First-principles data

clean (110) facet of Mo, reaction MoOCl4 → MoCl4* + O* at a full inhibitor layer of butylphosphonic acid (bound by BuPO3H2 → PC4H10O3* + ½ H2; 5.9 per nm²), 1.54 nm² periodic slab, gas held at 10 Pa; transition-state theory on optB88-vdW//r²SCAN+rVV10 (remark: not checked against measurements; each molecule is taken to wait as the bound ion; from a constrained structure, not a true saddle; its electronic state is in doubt; other bonds change too; the adsorbed precursor is ionized, so this holds only at about one per cell; the inhibitors move aside, over an unknown barrier; the top may be a constrained point on the way into the layer; with estimated vibrations); log10 of the rate constant of the reaction from the adsorbed state in s⁻¹ (400 °C): -54.6
methylated amorphous SiO2 (a model of SiOCH), with 2.8 Si-CH3 and 1.4 OH per nm², reaction C-H* + RuO4 → C-(RuO4·H)* at a full inhibitor layer of 1,3-dimethylimidazol-2-ylidene (bound by IMe + H* → C5H9N2*; 0.7 per nm²), 1.45 nm² cell, gas at 10 Pa; transition-state theory on HSE06-D3(BJ)//r²SCAN+rVV10 (remark: not checked against measurements; an unconfirmed saddle; one patch of a glass that a learned potential made; the slab may have a lower form; with estimated vibrations); log10 of the rate constant of the reaction from the adsorbed state in s⁻¹ (250 °C): 1.9
clean (111) facet of Cu, reaction [C4H10N]* + HfCp(NMe2)3 → NMe2* + [C4H10N]Hf(C5H5)(NMe2)2 (HfCp(NMe2)3 = (cyclopentadienyl)tris(dimethylamido)hafnium) at a full inhibitor layer of butylamine (bound by BuNH2 → C4H10N* + ½ H2; 6.1 per nm²), less one molecule per cell,, 1.48 nm² periodic slab, gas held at 10 Pa; transition-state theory on optB88-vdW//r²SCAN+rVV10 (remark: not checked against measurements; a higher saddle may lie on the way; an inhibitor lifts off the surface, over an unknown barrier; from a constrained structure, not a true saddle; includes a rearrangement of the surface; the top may be a constrained point on the way into the layer; with estimated vibrations); log10 of the rate constant of the reaction from the adsorbed state in s⁻¹ (250 °C): -11.3
bare Ru(0001), reaction MoO2Cl2 → MoO2Cl* + Cl* at a full inhibitor layer of trimethoxy(propyl)silane (bound by Si(nPr)(OMe)3 → SiC6H15O3* + ½ H2; 1.9 per nm²), 1.57 nm² cell, gas at 10 Pa; transition-state theory on rev-vdW-DF2//r²SCAN+rVV10 (remark: not checked against measurements; from a constrained structure, not a true saddle; the adsorbed precursor is ionized, so this holds only at about one per cell; the inhibitors move aside, over an unknown barrier; the rate leaves out the wait in a deeper state, so may be far too fast; the top may be a constrained point on the way into the layer; with estimated vibrations); log10 of the rate constant of the reaction from the adsorbed state in s⁻¹ (400 °C): 6.7
amorphous HfO2 with 6.7 OH per nm², reaction O-H* + HfCp(NMe2)3 → O-Hf(C5H5)(NMe2)2* + HNMe2 (HfCp(NMe2)3 = (cyclopentadienyl)tris(dimethylamido)hafnium) at a full inhibitor layer of butanoic acid (bound by nPrCOOH + OH* → C4H7O2* + H2O; 5.0 per nm²), 1.19 nm² cell, gas at 10 Pa; transition-state theory on HSE06-D3(BJ)//r²SCAN+rVV10 (remark: not checked against measurements; from a constrained structure, not a true saddle; one patch of a glass that a learned potential made; with estimated vibrations); log10 of the rate constant of the reaction from the adsorbed state in s⁻¹ (250 °C): -77.6
a-Si3N4 surface bearing 4.3 NH2 groups and 4.3 NH groups per nm², reaction [C6H5S]* + MoO2Cl2 → Cl* + [C6H5S]MoO2Cl at a full inhibitor layer of benzenethiol (bound by PhSH + NH2* → C6H5S* + NH3; 3.4 per nm²), less one molecule per cell,, 1.16 nm² periodic slab, gas held at 10 Pa; transition-state theory on optB88-vdW//r²SCAN+rVV10 (remark: not checked against measurements; its edge-sharing tetrahedra may be unusually reactive; one patch of a glass that a learned potential made; the slab has a lower form; with estimated vibrations); log10 of the rate constant of the reaction from the adsorbed state in s⁻¹ (400 °C): -2.4
amorphous Al2O3 with 7.2 OH/nm², reaction MoCl5 → MoCl4* + Cl* at a full inhibitor layer of benzotriazole (bound by benzotriazole + OH* → C6H4N3* + H2O; 3.6 per nm²), 1.11 nm² periodic slab, gas held at 10 Pa; transition-state theory on HSE06-D3(BJ)//r²SCAN+rVV10 (remark: not checked against measurements; a structure isn't fully relaxed; from a constrained structure, not a true saddle; one patch of a glass that a learned potential made; the slab has a lower form; the top may be a constrained point on the way into the layer; with estimated vibrations); log10 of the rate constant of the reaction from the adsorbed state in s⁻¹ (400 °C): -17.0
bare W(110), reaction Hf(OtBu)4 → Hf(OtBu)3* + OtBu* (Hf(OtBu)4 = tetrakis(tert-butoxo)hafnium) at a full inhibitor layer of bis(dimethylamino)dimethylsilane (bound by SiMe2(NMe2)2 → SiC4H12N* + C2H6N*; 1.3 per nm²), 1.48 nm² cell, gas at 10 Pa; transition-state theory on rev-vdW-DF2//r²SCAN+rVV10 (remark: not checked against measurements; from a constrained structure, not a true saddle; the inhibitors move aside, over an unknown barrier; with estimated vibrations); log10 of the rate constant of the reaction from the adsorbed state in s⁻¹ (250 °C): -22.1
bare TiN(100) surface, reaction Ru(EtCp)2 → C14H17Ru* + H* (by C-H scission, with the H going to the surface's N; Ru(EtCp)2 = bis(ethylcyclopentadienyl)ruthenium), 1.16 nm² periodic slab, gas held at 10 Pa; transition-state theory on rev-vdW-DF2//r²SCAN+rVV10 (remark: this method missed its lab check on sticking probabilities; crowded by its periodic images; its electronic state is in doubt; with estimated vibrations); log10 of the rate constant of the reaction from the adsorbed state in s⁻¹ (250 °C): 4.9
H/Si(100)-(2×1) at one H per dimer atom, reaction Si-H* + Ru(cymene)(chd) → Si-Ru(chd)(cymene·H)* (Ru(cymene)(chd) = (1,3-cyclohexadiene)(p-cymene)ruthenium), 1.18 nm² periodic slab, gas held at 10 Pa; transition-state theory on HSE06-D3(BJ)//r²SCAN+rVV10 (remark: r2SCAN+rVV10 missed its lab check on sticking probabilities; a higher saddle may lie on the way; a lower path may exist; crowded by its periodic images; with estimated vibrations); log10 of the rate constant of the reaction from the adsorbed state in s⁻¹ (250 °C): 3.5
hydroxylated monoclinic ZrO2(-111) with 4.5 bridging OH nm⁻², reaction Si(nPr)(OMe)3 → Si(nPr)(OMe)2* + OMe* (Si(nPr)(OMe)3 = trimethoxy(propyl)silane), 1.33 nm² periodic slab, gas held at 10 Pa; transition-state theory on ωB97M-V//r²SCAN+rVV10 (remark: r2SCAN+rVV10 missed its lab check on sticking probabilities; includes a rearrangement of the surface; with estimated vibrations); log10 of the rate constant of the reaction from the adsorbed state in s⁻¹ (250 °C): 7.1
Cu2O(100) with 5.6 bridging OH/nm² (model of native copper oxide), reaction BuPO3H2 → O2P(OH)Bu* + H* (by O-H scission; BuPO3H2 = butylphosphonic acid), 1.43 nm² periodic slab, gas held at 10 Pa; transition-state theory on rev-vdW-DF2//r²SCAN+rVV10 (remark: this method missed its lab check on sticking probabilities; a lower path may exist; with estimated vibrations); log10 of the rate constant of the reaction from the adsorbed state in s⁻¹ (250 °C): 8.0
amorphous MoO3 slab with a surface OH density of 4.1 per nm², modeling the native oxide on molybdenum, reaction MoCl5 → MoCl4* + Cl* at a full inhibitor layer of aniline (bound by aniline + OH* → C6H6N* + H2O; 2.7 per nm²), 1.46 nm² periodic slab, gas held at 10 Pa; transition-state theory on optB88-vdW//r²SCAN+rVV10 (remark: not checked against measurements; a structure isn't fully relaxed; from a constrained structure, not a true saddle; one patch of a glass that a learned potential made; with estimated vibrations); log10 of the rate constant of the reaction from the adsorbed state in s⁻¹ (400 °C): 10.3
amorphous TiO2 with 4.1 OH/nm², reaction [C5H6N]* + Ru(tmm)(CO)3 → [C5H6N]Ru(tmm)(CO)2* + CO (Ru(tmm)(CO)3 = tricarbonyl(trimethylenemethane)ruthenium) at a full inhibitor layer of pyridine (bound by pyridine + H* → C5H6N*; 1.4 per nm²), 1.46 nm² periodic slab, gas held at 10 Pa; transition-state theory on optB88-vdW//r²SCAN+rVV10 (remark: not checked against measurements; from a constrained structure, not a true saddle; one patch of a glass that a learned potential made; the reference layer relaxed to a lower form; with estimated vibrations); log10 of the rate constant of the reaction from the adsorbed state in s⁻¹ (250 °C): -9.3
a-WO3 surface (4.1 OH nm⁻²) representing the native oxide of tungsten, reaction O-H* + RuO4 → O* and (RuO4·H)*, 1.46 nm² periodic slab, gas held at 10 Pa; transition-state theory on rev-vdW-DF2//r²SCAN+rVV10 (remark: this method missed its lab check on sticking probabilities; one patch of a glass that a learned potential made; with estimated vibrations); log10 of the rate constant of the reaction from the adsorbed state in s⁻¹ (250 °C): 0.2